Calculated properties

rhombohedral TcZr8(0001) (R-3) was studied in r2SCAN, where its surface energy γ equals 1.71 J/m^2.